Calculated properties

A Ga atom (bonded to 4 O; to 5 O without the defect; 3.43 Å from the defect) at an O vacancy holding one H (charge +1; as H on metal; the missing O was bonded to 1 In, 1 Ga and 1 Zn; nearest metals In at 1.7 Å, Ga at 2.1 Å, Zn at 2.2 Å, Zn at 2.8 Å and Ga at 3.0 Å) in amorphous InGaZnO4 (cooled at 3 K/ps) was studied in DFT (r2SCAN) (remark: not checked against measurements; a learned potential made the glass; without the cell's charged background, about 0.2 eV higher per unit of positive charge; with the core hole its sign may differ), where its initial-state Ga 1s core-level shift (CLS) from the mean Ga binding energy in the defect-free film equals 0.21 eV and its initial-state ΔBE(Ga 1s) vs. the same atom without the defect equals 0.14 eV.

the gas-phase dissociative electron attachment e⁻ + HfF(NMe2) → Hf(NMe2) + F⁻ was studied in B2GP-PLYP-D3(BJ)//ωB97X-D3(BJ) (remark: not checked against measurements), where its 0 K thermochemical threshold energy equals 3.51 eV.

Within r2SCAN+rVV10, layered hexagonal (held flat) Al0.75Sc0.25N with Y on 8.33% of the cation sites (clamped to the wurtzite phase's (0001) plane at -2% biaxial strain, one quasi-random Al32Sc12Y4N48 cell) (remark: not checked against measurements) is found to have a relative energy (wurtzite film = 0) of 419.4 meV per formula unit.

Within RPBE on r2SCAN+rVV10 geometries, one Mo atom on a free-standing trigonal-prismatic (1H) MoS2 monolayer lacking one S atom in the upper face and the S atom directly beneath it (remark: not checked against measurements; assumes that the spin changes freely) is found to have a permeation barrier across the sheet, referenced to the landing site of 2.79 eV.

Within LAK on r2SCAN geometries, R3m-phase InGaZnO4 doped on the Ga site at Ge/(Ge + Ga) = 25 at.% (3.1×10²¹ Ge atoms/cm³) (Ga and Zn ordered into separate layers, periodic impurities in the neutral charge state, lattice vectors from r2SCAN before doping, SOC off) (remark: not checked against measurements) is found to have an impurity potential seen by electrons 2.69 eV from EC at a crystal momentum transfer of 1.12 Å⁻¹ (rms matrix element × V_cell) of 59 eV Å³.

Within ωB97X-D3(BJ), gaseous InH3(C2H4)⁺ (doublet, rearranged, cation of: (ethylene)trihydridoindium) is found to have an In-H distance (min.) of 1.669 Å and an In-C distance (min.) of 2.497 Å.

Sb(Al) in AlN (+2 charge state, 1 × 10²⁰ defects per cm³, excluding scattering by free carriers, isotropic average) was studied in HSE06 (partly with r2SCAN force constants) + T-matrix and Boltzmann transport (remark: the same calculation in r2SCAN missed its lab check on dopants that give free carriers; the defect's scattering is probably a little low), where its lattice thermal conductivity suppression (1 − κL/κL,0) at 300 K equals 63 % and its added lattice thermal resistivity Δ(1/κL) at 300 K equals 4.9 m K/kW.

Within hybrid DFT (HSE06), Fe(Ga) in beta-Ga2O3 (uncharged, at the octahedral gallium position, 5 unpaired e⁻) is found to have an interatomic distance r between Fe and its 5th–6th closest O atoms of 2.12 Å and a Fe–O stretching force constant for the 5th to 6th nearest O atoms of 1.0 eV/Å².

Within r2SCAN on r2SCAN+rVV10 geometries, a Cl atom (in AlClHO; bonded to Al) of the adsorbed product of the step O-AlCl2* + H2O → O-AlCl(OH)* + HCl (earlier: AlCl3 monomer binds at O-H and loses Cl as HCl) on α-cristobalite SiO2 (101) with silanol number αOH = 4.9 nm⁻² (single silanols) (adsorbate coverage of 0.61 per nm²) (remark: the product may have lower forms) is found to have a net Bader charge of the chlorine atom in the ground state of -0.81 e, a Cl Bader charge (core-hole state, incl. hole charge) of 0.04 e and a number of electrons gained by the adsorbate on core-hole formation from Bader analysis, which overestimates the charge transfer of 0.11.

Within PBE0-D3(BJ)//ωB97X-D3(BJ), the vapor-phase conversion of Rh(CH2CHCH2)(CO) into Rh(CH2CHCH2)(C2H5)I(CO) via CH3CH2I oxidative addition (remark: the same calculation in ωB97M-V missed its lab check on activation energies; backside and radical paths weren't searched) is found to have a ΔH‡(298 K) relative to separated reactants on the singlet surface of -40.9 kJ/mol.

BaCuSb in P63/mmc (r2SCAN structure) was studied in r2SCAN+SOC + Boltzmann transport with a constant relaxation time (remark: the same calculation in r2SCAN missed its lab check on Hall coefficients for a constant mean free path; without dispersion, so weakly bound layers or chains may lie too far apart; its Fermi surface is small, so slight doping could change this greatly; it has a gap, or nearly one, in some functional, so may be no metal; the mean Hall coefficient's sign depends on the scattering that is assumed; so anisotropic that a polycrystal's value can lie far from the mean), where its ordinary low-field Hall coefficient RH for B ∥ a at 295 K (negative for electrons) equals 176 ×10⁻¹⁰ m³/C, its ordinary part of the weak-field Hall coefficient at 295 K for H//c (RH < 0 if electron-like) equals 432 ×10⁻¹⁰ m³/C and its 295 K ordinary Hall coeff. (low field, avg. over directions, − for electrons, + for holes) equals 261 ×10⁻¹⁰ m³/C.

Within DFT (r2SCAN), a Zn atom (neighbours O at 1.91, 1.98, 2.17 and 2.20 Å; nearest metal In at 2.79 Å; 2.19 Å from the defect) at an O vacancy (charge +1; the missing O was bonded to 1 In and 2 Zn; nearest metals Zn at 1.7 Å, Zn at 2.2 Å, In at 2.2 Å, Zn at 2.8 Å and In at 3.2 Å) in amorphous multicomponent oxide with In, Ga and Zn cations in a mole ratio of 1:1:2 (remark: not checked against measurements; a learned potential made the glass; it may ionize in a larger cell; the isotropic part lacks core polarization; this form is never the stable one in HSE06) is found to have an isotropic ⁶⁷Zn hyperfine coupling constant of 26.4 MHz, a smallest-magnitude principal value of the ⁶⁷Zn hyperfine tensor of 21.5 MHz, a ⁶⁷Zn HFC tensor principal value of intermediate magnitude of 25.8 MHz and a ⁶⁷Zn hyperfine coupling Azz (largest-magnitude principal value) of 32.0 MHz.

an extra F atom in amorphous Mo2C (in one cell, at the highest saddle of the easiest endless path, with nearby atoms Mo 2.04, Mo 2.06, Mo 2.24, Mo 2.36, Mo 2.49 Å away, without zero-point energy) was studied in DFT (r2SCAN) (remark: not checked against measurements; an unconverged hop may be higher; for H in metallic glasses such barriers are mostly above the measured ones; a learned potential made the glass), where its activation energy for permeation per atom relative to F2 gas equals 0.42 eV.

Within LDA on r2SCAN+rVV10 geometries, a polar o-phase (Pca21) ZrO2 (111) film with 5 layers of metal ions and vacuum on both sides (top and bottom surfaces each with 1 adsorbed HF per 46 Å² cell, polar direction c) (remark: not checked against measurements; it may have no barrier to the lower form; sensitive to the arrangement of H; only metastable) is found to have a vacuum level offset ΔE_vac (positive polar face minus negative polar face) of -1.36 eV.

Within DFT (LDA), a rutile TiO2 supercell (16 formula units) containing 1 titanium vacancy and 4 F substituting for O (space group P1, lowest-energy configuration sampled, fully relaxed at zero pressure, a ≤ b in the parent rutile frame) (remark: not checked against measurements) is found to have a unit-cell edge length a of 4.564 Å, a unit-cell dimension b of 4.565 Å, a cell parameter along the c axis of 2.915 Å, a V per formula unit of 30.37 Å³ and a maximum deviation from 90° of the angles between lattice vectors of 0.3 deg.

The reaction ZnBr* + F* + SiBr4(g) → ZnBr2* + SiFBr3(g) at a top Zn atom (originally bonded to 4 F and 1 O) on fluorinated wurtzite ZnO(10-10) with 11.9 F/nm² (1.34 nm² surface cell) was studied in RPBE//r2SCAN+rVV10 (remark: not checked against measurements; a state may be metastable; the surface is metastable, as it has a lower form), where its ΔE_uptake of the ligand equals -0.82 eV.